Calculations on NaBeP in P4/nmm (element: P) with an NMR calculation (GIPAW in r²SCAN-L) yield a largest span of ³¹P's shielding of 150 ppm.